DFT results

When the reaction HfCl4 → HfCl3* + Cl* at a full inhibitor layer of methanethiol (bound by MeSH + OH* → CH3S* + H2O; 3.3 per nm²), less one molecule per cell, on a-HfO2 with a surface OH coverage of 6.7 per nm² (1.19 nm² cell, gas at 10 Pa) is calculated with transition-state theory on optB88-vdW//r2SCAN+rVV10 (remark: not checked against measurements; one patch of a glass that a learned potential made; the product can fall back, so it assumes a further step that takes 1 s; with estimated vibrations), the base-10 logarithm of the per-site net rate in s⁻¹ at 150 °C, assuming no competing reactions is -3.3, the base-10 logarithm of the per-site net rate in s⁻¹ at 250 °C, assuming no competing reactions is -2.6 and the base-10 logarithm of the per-site net rate in s⁻¹ at 350 °C, assuming no competing reactions is -3.3.

When the reaction Ru(PhEt)(Et-chd) → Ru(PhEt)* + Et-chd* (Ru(PhEt)(Et-chd) = (1-ethyl-1,4-cyclohexadiene)(ethylbenzene)ruthenium) at a full inhibitor layer of butanethiol (bound by BuSH → C4H9S* + ½ H2; 6.1 per nm²), less one molecule per cell, on bare Cu(111) (1.48 nm² cell) is calculated with rev-vdW-DF2//r2SCAN+rVV10 (remark: not checked against measurements; a surface atom is drawn up, over an unknown barrier; from a constrained structure, not a true saddle; its electronic state is in doubt; the inhibitors move aside, over an unknown barrier), the E_TS relative to the separated reactants is 3.50 eV, the activation energy from the adsorbed state is 4.10 eV and the inhibitor-induced shift in transition-state energy (inhibited minus uninhibited surface, each at its best site) is 3.29 eV.